Calculated properties

| crystal | space group | case | functional | remark | result |
|---|---|---|---|---|---|
| Ir$_3$PtGe$_4$ | Pm, monoclinic | arsenic substitutional on germanium (AsGe) (next to 4 Ir and 2 Pt), 1 in 16 | BEEF-vdW | - | density of states within about 0.4 eV of the Fermi level 0.318 states/eV per atom |
| MoSi$_3$C$_4$ | P1, triclinic | neutral missing carbon atom (VC) (site 1 of 4), 32-atom cell | r2SCAN+SOC | doubtful: the cells may differ in a second way, such as a distortion that only some of them made, so their differences needn't come from the stated change | density of states within about 0.4 eV of the Fermi level 0.176 states/eV per atom |
| ScZnIn | P6$_3$mc, hexagonal | - | HSE06 hybrid DFT | - | density of states within about 0.4 eV of the Fermi level 0.204 states/eV per atom |
| Pd$_3$Se$_4$ | P-1, triclinic | tellurium substitutional on selenium (TeSe) (5-fold site), 1 in 20 | HSE06 hybrid DFT | - | density of states within about 0.4 eV of the Fermi level 0.369 states/eV per atom |
| SrCu$_3$Ge$_2$ | C2/m, monoclinic | - | BEEF-vdW | - | density of states within about 0.4 eV of the Fermi level 0.403 states/eV per atom |
| Zn3In2Ge3N8 | Cmm2 | - | DFT (PBEsol) | - | density of states within about 0.4 eV of the Fermi level 0.088 states/eV per atom |
| Y$_2$P$_2$TeSe | P-1, triclinic | - | DFT (PBEsol) | - | density of states within about 0.4 eV of the Fermi level 0.231 states/eV per atom; energy of mixing from YPSe and YPTe in the P21/m structure 32.19 meV/atom |
| NbCo$_3$NiAg | R3m, rhombohedral | - | rMGGAC | - | density of states within about 0.4 eV of the Fermi level 0.749 states/eV per atom; spin polarisation near the Fermi level -34.18 %; largest spin moment on one atom 1.590 μB |
| infinite-layer LaNiO$_2$ | - | magnesium substitutional on nickel (MgNi), 1 in 8 | DFT (PBEsol) | - | density of states within about 0.4 eV of the Fermi level 0.191 states/eV per atom; spin polarisation near the Fermi level -2.24 %; net spin moment of the cell 1.206 μB; largest spin moment on one atom 0.704 μB |
| Ti$_5$Ga$_{11}$ | P4mm, tetragonal | niobium substitutional on titanium (NbTi) (site 5 of 5), 20% Nb | SOGGA | - | density of states within about 0.4 eV of the Fermi level 0.419 states/eV per atom |
| TiPt$_2$Ga | Pmmn, orthorhombic | neutral titanium on the platinum site (TiPt), 32-atom cell | HSE06 hybrid DFT | - | density of states within about 0.4 eV of the Fermi level 0.389 states/eV per atom |
| SrCuMnTe$_3$ | P2$_1$/m, monoclinic | neutral missing tellurium atom (VTe) (next to 3 Cu and 1 Mn), 24-atom cell | r2SCAN meta-GGA | - | density of states within about 0.4 eV of the Fermi level 0.412 states/eV per atom; spin polarisation near the Fermi level 64.86 %; net spin moment of the cell 16.7 μB; largest spin moment on one atom 4.135 μB |
| YPdAl | Pnma | - | HSE03 | - | density of states within about 0.4 eV of the Fermi level 0.428 states/eV per atom |
| Mg5Ag5Zn2 | C2/m | neutral Ag vacancy (13-fold site), 36-atom cell | r2SCAN+rVV10 | - | density of states within about 0.4 eV of the Fermi level 0.290 states/eV per atom |
| BaAu$_3$Ge | P4/nmm, tetragonal | - | DFT-LDA | - | density of states within about 0.4 eV of the Fermi level 0.361 states/eV per atom |
| Ti$_4$N$_3$ | Cmmm, orthorhombic | tungsten substitutional on titanium (WTi) (5-fold site), 1 in 16 | r2SCAN meta-GGA | - | density of states within about 0.4 eV of the Fermi level 0.483 states/eV per atom |
| YZn$_{12}$ | C2/m, monoclinic | gallium substitutional on zinc (GaZn) (site 3 of 3), 1 in 24 | HSE06 hybrid DFT | - | density of states within about 0.4 eV of the Fermi level 0.188 states/eV per atom |
| β-molybdenum diboride | - | - | rev-vdW-DF2 | - | density of states within about 0.4 eV of the Fermi level 0.297 states/eV per atom |
| MnAuZn$_6$ | P4/mmm, tetragonal | - | r2SCAN meta-GGA | - | density of states within about 0.4 eV of the Fermi level 0.277 states/eV per atom; largest spin moment on one atom 3.682 μB |
| La$_5$Ni$_2$Al | Fmmm, orthorhombic | copper substitutional on nickel (CuNi), 1 in 8 | r2SCAN meta-GGA | - | density of states within about 0.4 eV of the Fermi level 1.051 states/eV per atom |
| Mg$_2$Co$_3$Ga | R-3m, rhombohedral | neutral missing cobalt atom (VCo), 24-atom cell | DFT (PBEsol) | - | density of states within about 0.4 eV of the Fermi level 0.862 states/eV per atom; spin polarisation near the Fermi level -49.03 %; net spin moment of the cell 13.03 μB; largest spin moment on one atom 1.387 μB |
| ZrCuSi | Pnma, orthorhombic | - | DFT-LDA | - | density of states within about 0.4 eV of the Fermi level 0.447 states/eV per atom |
| CaPt$_3$Al$_2$ | P6/mmm, hexagonal | scandium substitutional on calcium (ScCa), 16.7% Sc | optB88-vdW | - | density of states within about 0.4 eV of the Fermi level 0.318 states/eV per atom |
| La$_6$In$_2$NO | Fm-3m, cubic | zinc substitutional on indium (ZnIn), 1 in 8 | r2SCAN+SOC | - | density of states within about 0.4 eV of the Fermi level 0.553 states/eV per atom |
| SrMg$_{11}$Ni | C2/m, monoclinic | neutral missing magnesium atom (VMg) (next to 12 Mg, 1 Ni and 1 Sr), 52-atom cell | r2SCAN+rVV10 | - | density of states within about 0.4 eV of the Fermi level 0.515 states/eV per atom |
| hexagonal Mn3Ge | P63/mmc | Be substituting for Ge, 1 in 6 | r2SCAN+rVV10 | - | density of states within about 0.4 eV of the Fermi level 0.660 states/eV per atom; spin polarisation near the Fermi level -33.05 %; net spin moment of the cell 59.63 μB; largest spin moment on one atom 3.432 μB |
| Co$_2$NiGa$_3$ | P4/mmm, tetragonal | - | DFT (PBEsol) | - | density of states within about 0.4 eV of the Fermi level 0.540 states/eV per atom |
| NiCuSn$_6$ | R-3, rhombohedral | palladium substitutional on nickel (PdNi), 1 in 4 | r2SCAN meta-GGA | - | density of states within about 0.4 eV of the Fermi level 0.418 states/eV per atom |
| Pd$_3$Bi$_3$Sb | R-3, rhombohedral | - | HSE06 hybrid DFT | - | density of states within about 0.4 eV of the Fermi level 0.393 states/eV per atom |
| Ru3Rh2CoAl6 | Immm | - | BLYP | - | density of states within about 0.4 eV of the Fermi level 0.438 states/eV per atom |
| Ca2Zn3Al | P63/mmc | Mg substituting for Zn, 1 in 18 | DFT (PBEsol) | - | density of states within about 0.4 eV of the Fermi level 0.428 states/eV per atom |
| Ta$_4$InC$_2$As | P-6m2, hexagonal | neutral missing indium atom (VIn), 32-atom cell | r2SCAN meta-GGA | - | density of states within about 0.4 eV of the Fermi level 0.352 states/eV per atom |